First-principles data

Calculations on the (0 1 0) Fe$_{2}$PtNi$_{4}$ surface in Cm (3.9 Å thick layer) with HSE06 (remark: doubtful) yield a work function of 4.35 eV.
With MACE-MPA-0 (machine-learned potential), we obtain for VAu8 in I4/mmm (remark: not the ground state) a bulk modulus of 131 GPa.
With MACE-MPA-0 (machine-learned potential), we obtain for IrIn2BiO8 in Cmmm (remark: not the ground state; without LO-TO splitting) a top optical phonon of 641 cm⁻¹.
With PBEsol, we obtain for the point defect $\mathrm{V_{Pb}}^{×}$ in La$_{5}$Pb$_{3}$Se in P6$_{3}$/mcm (36 atoms/cell) a density of states within about 0.4 eV of the Fermi level of 0.896 states/eV per atom.
Calculations on the point defect $\mathrm{As_{S}}$ in NpOS in P4/nmm (substitution level 1/8) with r²SCAN (remark: doubtful: the cells may be in different spin or electronic states, so their differences needn't come from the stated change) yield a density of states within about 0.4 eV of the Fermi level of 0.408 states/eV per atom.
Calculations on the point defect $\mathrm{Cu_{Cd}}$ (site 2 of 2) in CdHgZnTe$_{3}$ in P3m1 (substitution level 1/8) with HSE06 yield a calculated widest gap near the Fermi level of 0.889 eV and a calculated gap between filled and empty levels of 0.000 eV.
With PBEsol+DMFT, we obtain for the point defect $\mathrm{Fe_{Zn}}$ in kesterite copper zinc tin sulfide (substitution level 1/4) a largest lasting moment of a d shell in the paramagnet of 3.806 μB and a largest instantaneous moment of a d shell of 3.857 μB.
Calculations on the point defect $\mathrm{V_{Al}}^{×}$ (site 2 of 5) in ZnGa$_{3}$Al$_{12}$ in P4/mmm (32-atom supercell, referenced to the pure elements) with PBEsol (remark: doubtful) yield a defect formation energy of 0.27 eV.
With r²SCAN, we obtain for the (0 1 0) SnGe$_{2}$Se$_{2}$Te surface in Cmc2$_{1}$ (9.1 Å thick layer) a surface energy of 0.15 J/m².
Calculations on YFe$_{2}$Ge$_{2}$ in I4/mmm with HISS (remark: doubtful: the run may have ended in a false, metastable or unconverged electronic or spin state) yield a net moment of 0.48 μB per atom.
Calculations on the (0 1 0) La$_{2}$NiAgZn surface in P2$_{1}$/m (6.7 Å thick layer) with r²SCAN yield a calculated band gap of 0.00 eV.
With PET-OMat-S (machine-learned potential), we obtain for Zr$_{2}$CoNi$_{3}$Ge$_{3}$ in Amm2 an energy of formation of -0.57 eV per atom.
With LDA, we obtain for the point defect $\mathrm{Cd_{Ta}}$ (site 1 of 2) in 6R-tantalum(IV) selenide (substitution level 1/8) (remark: doubtful: it includes the strain energy of another functional's geometry) a substitution energy of 2.87 eV.
Calculations on Nb substituting for Si in orthorhombic Ba2SiO4 in Pnma (1 in 4) with PBEsol yield a calculated widest gap near the Fermi level of 2.987 eV and a calculated gap between filled and empty levels of 0.460 eV.
Calculations on the (10$\bar{1}$0) MgCd$_{3}$Zn$_{2}$S$_{6}$ surface in P31m (12.0 Å thick layer) with r²SCAN+D4 yield an ionization potential of 6.43 eV.
Calculations on the point defect $\mathrm{W_{Sc}}$ in ScAg$_{3}$Zn$_{2}$ in P6$_{3}$/mmc (substitution level 1/6) with r²SCAN yield a lattice constant a of 4.487 Å, a lattice constant c of 11.67 Å, a mean distance from the doped site to its 14 nearest neighbours of 2.928 Å and a change in volume per atom of -1.338 %.